Computed values

When Ca2(O2)F2 in P-3m1 (gap: HSE06, wavelength: 589, thickness: 500) is calculated with an independent-particle absorption spectrum (r2SCAN, shifted to HSE06's gap), the calculated energy of the absorption threshold above the fundamental gap is 0.05 eV, the polarization-dependent absorption edge shift is 0.48 eV, the linear absorption coefficient at a wavelength of 589 nm is 0.00 per μm, the photovoltaic efficiency limit for an absorber thickness of 500 nm is 0.0 %, the optical constant n at 589 nm is 1.58 and the birefringence at 589 nm is 0.076.
When BiCoO3 (bismuth cobaltate) in Cc is calculated with r2SCAN+U, the E_f is -1.22 eV atom⁻¹.